First-principles data

Mg2GeO4 in Fddd was studied in r²SCAN shifted to the HSE06 gap, where its lowest photon energy with direct absorption coefficient α_dir ≥ 1 μm⁻¹ equals 5.06 eV, its calculated absorption threshold measured from the band-gap energy equals 0.07 eV, its lowest photon energy with direct absorption coefficient α_dir ≥ 10 μm⁻¹ equals 5.94 eV, its direct absorption coefficient at 589 nm equals 0.00 per μm and its theoretical maximum power conversion efficiency of a 0.5 μm thick solar cell from direct absorption equals 0.0 %.
Within r²SCAN+rVV10 shifted to the HSE06 gap, KCaPrBr6 in P-31c (remark: 4f levels left out) is found to have a lowest photon energy with direct absorption coefficient α_dir ≥ 1 μm⁻¹ of 5.47 eV, a calculated absorption threshold measured from the band-gap energy of 0.09 eV, a lowest photon energy with direct absorption coefficient α_dir ≥ 10 μm⁻¹ of 5.58 eV, a direct absorption coefficient at 589 nm of 0.00 per μm and a theoretical maximum power conversion efficiency of a 0.5 μm thick solar cell from direct absorption of 0.0 %.
Within r²SCAN+rVV10 shifted to the HSE06 gap, K4SrCl6 in R-3c is found to have a lowest photon energy with direct absorption coefficient α_dir ≥ 1 μm⁻¹ of 6.51 eV, a calculated absorption threshold measured from the band-gap energy of 0.06 eV, a lowest photon energy with direct absorption coefficient α_dir ≥ 10 μm⁻¹ of 7.34 eV, a direct absorption coefficient at 589 nm of 0.00 per μm and a theoretical maximum power conversion efficiency of a 0.5 μm thick solar cell from direct absorption of 0.0 %.
SrCoO3 in Pna21 was studied in r²SCAN+U shifted to the HSE06 gap, where its lowest photon energy with direct absorption coefficient α_dir ≥ 1 μm⁻¹ equals 3.09 eV, its calculated absorption threshold measured from the band-gap energy equals 0.17 eV, its lowest photon energy with direct absorption coefficient α_dir ≥ 10 μm⁻¹ equals 3.14 eV, its direct absorption coefficient at 589 nm equals 0.00 per μm and its theoretical maximum power conversion efficiency of a 0.5 μm thick solar cell from direct absorption equals 3.5 %.
Ca2YNbO6 in C2/m was studied in r²SCAN shifted to the HSE06 gap, where its lowest photon energy with direct absorption coefficient α_dir ≥ 1 μm⁻¹ equals 5.16 eV, its calculated absorption threshold measured from the band-gap energy equals 0.35 eV, its lowest photon energy with direct absorption coefficient α_dir ≥ 10 μm⁻¹ equals 5.30 eV, its direct absorption coefficient at 589 nm equals 0.00 per μm and its theoretical maximum power conversion efficiency of a 0.5 μm thick solar cell from direct absorption equals 0.0 %.
Na2Ca3NpO6 in C2/m was studied in r²SCAN shifted to the HSE06 gap, where its lowest photon energy with direct absorption coefficient α_dir ≥ 1 μm⁻¹ equals 3.83 eV, its calculated absorption threshold measured from the band-gap energy equals 0.10 eV, its lowest photon energy with direct absorption coefficient α_dir ≥ 10 μm⁻¹ equals 6.21 eV, its direct absorption coefficient at 589 nm equals 0.00 per μm and its theoretical maximum power conversion efficiency of a 0.5 μm thick solar cell from direct absorption equals 0.2 %.
Within r²SCAN+rVV10 shifted to the HSE06 gap, Rb3K3PbBr8 in R-3m is found to have a lowest photon energy with direct absorption coefficient α_dir ≥ 1 μm⁻¹ of 4.89 eV, a calculated absorption threshold measured from the band-gap energy of 0.11 eV, a lowest photon energy with direct absorption coefficient α_dir ≥ 10 μm⁻¹ of 4.97 eV, a direct absorption coefficient at 589 nm of 0.00 per μm and a theoretical maximum power conversion efficiency of a 0.5 μm thick solar cell from direct absorption of 0.0 %.
δ-LaB3O6 was studied in r²SCAN shifted to the HSE06 gap, where its lowest photon energy with direct absorption coefficient α_dir ≥ 1 μm⁻¹ equals 7.06 eV, its calculated absorption threshold measured from the band-gap energy equals 0.13 eV, its lowest photon energy with direct absorption coefficient α_dir ≥ 10 μm⁻¹ equals 7.30 eV, its direct absorption coefficient at 589 nm equals 0.00 per μm and its theoretical maximum power conversion efficiency of a 0.5 μm thick solar cell from direct absorption equals 0.0 %.
C9H12N4S2 in Fdd2 was studied in r²SCAN+rVV10 shifted to the HSE06 gap, where its lowest photon energy with direct absorption coefficient α_dir ≥ 1 μm⁻¹ equals 4.34 eV, its calculated absorption threshold measured from the band-gap energy equals 0.16 eV, its lowest photon energy with direct absorption coefficient α_dir ≥ 10 μm⁻¹ equals 4.43 eV, its direct absorption coefficient at 589 nm equals 0.00 per μm and its theoretical maximum power conversion efficiency of a 0.5 μm thick solar cell from direct absorption equals 0.0 %.
Within r²SCAN shifted to the HSE06 gap, Li2CuSiO4 in I-42m is found to have a lowest photon energy with direct absorption coefficient α_dir ≥ 1 μm⁻¹ of 3.62 eV, a calculated absorption threshold measured from the band-gap energy of 0.04 eV, a lowest photon energy with direct absorption coefficient α_dir ≥ 10 μm⁻¹ of 3.62 eV, a direct absorption coefficient at 589 nm of 0.00 per μm and a theoretical maximum power conversion efficiency of a 0.5 μm thick solar cell from direct absorption of 0.8 %.
Within r²SCAN shifted to the HSE06 gap, SrZrO3 in P4mm is found to have a lowest photon energy with direct absorption coefficient α_dir ≥ 1 μm⁻¹ of 5.47 eV, a calculated absorption threshold measured from the band-gap energy of 0.56 eV, a lowest photon energy with direct absorption coefficient α_dir ≥ 10 μm⁻¹ of 6.02 eV, a direct absorption coefficient at 589 nm of 0.00 per μm and a theoretical maximum power conversion efficiency of a 0.5 μm thick solar cell from direct absorption of 0.0 %.
Within r²SCAN+rVV10 shifted to the HSE06 gap, Na2SrP2S6·8H2O in C2/c is found to have a lowest photon energy with direct absorption coefficient α_dir ≥ 1 μm⁻¹ of 4.70 eV, a calculated absorption threshold measured from the band-gap energy of 0.18 eV, a lowest photon energy with direct absorption coefficient α_dir ≥ 10 μm⁻¹ of 4.98 eV, a direct absorption coefficient at 589 nm of 0.00 per μm and a theoretical maximum power conversion efficiency of a 0.5 μm thick solar cell from direct absorption of 0.0 %.